First-principles data

| Crystal | Symmetry | Case | Theory | Remark | Result |
|---|---|---|---|---|---|
| Cu3AsSe4 | #42 | - | PET-MAD-S 1.6 (machine-learned potential) | - | mean atomic volume 21.4 Å3/atom |
| CeCoNiAs2 | #129 | - | PBEsol | - | lattice constant a 4.128 Å; unit cell dimension c 9.189 Å; mass density 8.643 g/cm^3; mean nearest-neighbour distance 2.485 Å |
| Co3Sb | #221 | - | r2SCAN | - | B_0 221 GPa |
| SrLaVO4 | Fmm2 | - | HISS | doubtful: the cells may be in different spin or electronic states, so their differences needn't come from the stated change | calculated bandgap 2.27 eV |
| Mn2FeCoC4 | I-4 | - | PBEsol | - | mass density 5.976 g/cm^3; mean nearest-neighbour distance 1.825 Å; lattice constant a 4.232 Å; unit cell dimension c 8.461 Å; average C-site bond length (4 nearest neighbors) 1.832 Å |
| Co3Ag4Cu | #10 | +1% (001) biaxial strain | PBEsol | - | lattice constant a 4.781 Å; length of lattice vector b 2.675 Å; unit cell dimension c 8.747 Å; mass density 9.989 g/cm^3; mean nearest-neighbour distance 2.571 Å; min. Co–1NN distance 2.457 Å |
| Nb3Mo2Al | P4/mmm | - | LDA | doubtful: it includes the strain energy of another functional's geometry | heat of formation -0.15 eV atom⁻¹ |
| Ag2HfTeO6 | #146 | - | MGGAC | - | strong optical absorption onset E_onset at 10 μm⁻¹ 3.865 eV; optical reflectance for 589 nm light 12.39 %; real part of the complex refractive index at 589 nm 2.085; 589 nm extinction coefficient 0.042; real part of the complex refractive index at 193 nm 2.135; 193 nm extinction coefficient 0.731 |